Computed values

- NbRu₃Co₂ (space group P6̄m2, hexagonal): PBEsol+DMFT maximum PM-phase persistent d-shell moment 0.625 μB, max. d-shell μ_inst 1.718 μB, m*/m_band 1.639
- Mo₂P₃ (space group P6̄m2, hexagonal), (0001) plane strained biaxially by +1.5%: PBEsol+DMFT maximum PM-phase persistent d-shell moment 0.000 μB, max. d-shell μ_inst 1.734 μB, m*/m_band 1.093
- cobalt monoboride (space group Pnma, orthorhombic), +3% biaxial strain in (010), no Poisson relaxation: PBEsol+DMFT maximum PM-phase persistent d-shell moment 0.094 μB, max. d-shell μ_inst 1.425 μB, m*/m_band 1.326
- Ti₂SiSb₃ (space group P4̄m2, tetragonal): PBEsol+DMFT maximum PM-phase persistent d-shell moment 0.082 μB, max. d-shell μ_inst 1.651 μB, m*/m_band 1.122
- Mn2CoGa (space group F-43m): PBEsol+DMFT maximum PM-phase persistent d-shell moment 3.252 μB, max. d-shell μ_inst 3.482 μB
- Sc₅Co₄Ni (space group P4/mmm, tetragonal), +0.8% [100] uniaxial strain: PBEsol+DMFT maximum PM-phase persistent d-shell moment 0.326 μB, max. d-shell μ_inst 1.441 μB, m*/m_band 1.556
- Pd₈Ga (space group I4/mmm, tetragonal): PBEsol+DMFT maximum PM-phase persistent d-shell moment 0.078 μB, max. d-shell μ_inst 0.710 μB, m*/m_band 1.155
- 3R-molybdenum diselenide, under uniaxial strain of +1.5% in the [112̄0] direction, other dimensions fixed: PBEsol+DMFT maximum PM-phase persistent d-shell moment 0.000 μB, max. d-shell μ_inst 1.759 μB
- Ta₂MoCN₂ (space group Pm, monoclinic): PBEsol+DMFT maximum PM-phase persistent d-shell moment 0.061 μB, max. d-shell μ_inst 1.691 μB, m*/m_band 1.049
- CaMn₂P₂ (space group P3̄m1, trigonal), -1.5% [0001] uniaxial strain: PBEsol+DMFT maximum PM-phase persistent d-shell moment 2.888 μB, max. d-shell μ_inst 3.219 μB
- ordered Ta₀.₆Nb₀.₄ (space group R3̄m, rhombohedral): PBEsol+DMFT maximum PM-phase persistent d-shell moment 0.144 μB, max. d-shell μ_inst 1.729 μB, m*/m_band 1.047
- Ir₄NiSi₂ (space group R3̄m, rhombohedral), (0001) plane strained biaxially by +1.5%: PBEsol+DMFT maximum PM-phase persistent d-shell moment 0.220 μB, max. d-shell μ_inst 1.045 μB, m*/m_band 1.253